First-principles data

DD-r2SCANH predicts that Nb2HfSrO8 in P-3m1, No. 164 (using the SrHfV2O8 cell parameters) has a computed smallest direct gap of 7.277 eV.